Compound	Symmetry	Case	Theory	net spin moment [μ_B/atom]
Ni7Hf	P-6m2, No. 187	+1.2% [1-100]/[0001] shear strain	DFT-PBEsol	0.15
VCo3Se6	R-3	-	DFT-HSE06	0.20
Co4NbHf5	P4/mmm, No. 123	-	DFT-HSE06	0.40
CoC4N2H4Cl2	Cmmm, No. 65	-	SOGGA11	0.08
MoNiF6	R-3, No. 148	uniaxially strained by -1.2% along [0001]	M06-SX	0.00
NpRh2Ge2	I4/mmm	+1% biaxial strain in the (110) plane	DFT-HSE06	0.85
Ga2Co3Mn	P-3m1, No. 164	at 6 GPa	optB88-vdW	0.72
AlFe4Co8Si3	Pm-3m, No. 221	+3% equibiaxial strain in (001), other strain components zero	DFT-PBEsol	1.34